Computed values

gaseous Fe(triaz)3 (triaz: 1,3-diisopropyltriazenido) was studied in PBE0-D3(BJ) (remark: a ground state's spin is unsure), where its min. d(Fe-N) (central atom–ligand) equals 1.932 Å, its longest Fe–N distance from central atom to ligand equals 1.952 Å, its partial charge on the central Fe from IAO population analysis equals 1.10 e and its Bader partial charge on the Fe centre equals 1.47 e.